First-principles data

Q: What does PBEsol+DMFT give for tetragonal ScMnPt2 in P4/mmm?
A: The largest lasting moment of a d shell in the paramagnet is 3.653 μB and the largest instantaneous moment of a d shell is 3.783 μB.

Q: What does PBEsol+DMFT give for trigonal Ti3SbO2 in P-3m1 (P = 12 GPa)?
A: The largest lasting moment of a d shell in the paramagnet is 0.258 μB, the largest instantaneous moment of a d shell is 1.614 μB and the mass enhancement of the quasiparticles is 1.326.

Q: What does PBEsol+DMFT give for tetragonal YFe2Sn2 in I4/mmm (constrained to the YPd2Sn2 lattice)?
A: The largest lasting moment of a d shell in the paramagnet is 2.104 μB and the largest instantaneous moment of a d shell is 2.467 μB.

Q: What does PBEsol+DMFT give for orthorhombic RuAgPtNiAl4 in Pmmm?
A: The largest lasting moment of a d shell in the paramagnet is 0.062 μB, the largest instantaneous moment of a d shell is 1.346 μB and the mass enhancement of the quasiparticles is 1.085.

Q: What does PBEsol+DMFT give for orthorhombic RuNi5 in Cmmm?
A: The largest lasting moment of a d shell in the paramagnet is 0.366 μB, the largest instantaneous moment of a d shell is 1.567 μB and the mass enhancement of the quasiparticles is 1.695.

Q: What does PBEsol+DMFT give for tetragonal HfVSb in I4/mmm (biaxially strained by -0.5% in the (110) plane)?
A: The largest lasting moment of a d shell in the paramagnet is 0.238 μB, the largest instantaneous moment of a d shell is 1.844 μB and the mass enhancement of the quasiparticles is 1.220.

Q: What does PBEsol+DMFT give for rhombohedral Ir4Co in R-3m?
A: The largest lasting moment of a d shell in the paramagnet is 0.825 μB, the largest instantaneous moment of a d shell is 1.676 μB and the mass enhancement of the quasiparticles is 1.530.

Q: What does PBEsol+DMFT give for hexagonal Ta6FeBi2 in P-62m (constrained to the Ta6FeSb2 lattice)?
A: The largest lasting moment of a d shell in the paramagnet is 0.129 μB, the largest instantaneous moment of a d shell is 1.730 μB and the mass enhancement of the quasiparticles is 1.055.

Q: What does PBEsol+DMFT give for tetragonal RhNi4 in I4/mmm (+2% biaxial strain parallel to (001), zero out-of-plane strain)?
A: The largest lasting moment of a d shell in the paramagnet is 0.369 μB, the largest instantaneous moment of a d shell is 1.270 μB and the mass enhancement of the quasiparticles is 2.166.

Task: estimate the PBEsol+DMFT result for SrNiSn3 in I4mm.
Answer: largest lasting moment of a d shell in the paramagnet 0.042 μB, largest instantaneous moment of a d shell 0.936 μB and mass enhancement of the quasiparticles 1.075

Task: estimate the PBEsol+DMFT result for CoNi7B4 in Amm2.
Answer: largest lasting moment of a d shell in the paramagnet 0.363 μB, largest instantaneous moment of a d shell 1.458 μB and mass enhancement of the quasiparticles 1.465

Task: estimate the PBEsol+DMFT result for L12 trinickel silicide.
Answer: largest lasting moment of a d shell in the paramagnet 0.074 μB, largest instantaneous moment of a d shell 1.002 μB and mass enhancement of the quasiparticles 1.472

Q: What does PBEsol+DMFT give for Cr3NbHf2N6 in P3m1?
A: The largest lasting moment of a d shell in the paramagnet is 2.490 μB and the largest instantaneous moment of a d shell is 2.810 μB.

Q: What does PBEsol+DMFT give for tetragonal TaCo4Al3 in I4/mmm?
A: The largest lasting moment of a d shell in the paramagnet is 0.323 μB, the largest instantaneous moment of a d shell is 1.384 μB and the mass enhancement of the quasiparticles is 1.610.

Task: estimate the PBEsol+DMFT result for D03 Fe3Ga.
Answer: largest lasting moment of a d shell in the paramagnet 2.265 μB and largest instantaneous moment of a d shell 2.568 μB

Q: What does PBEsol+DMFT give for L12 VRh3 (biaxially strained by +2.4% in the (111) plane)?
A: The largest lasting moment of a d shell in the paramagnet is 0.176 μB, the largest instantaneous moment of a d shell is 1.880 μB and the mass enhancement of the quasiparticles is 1.217.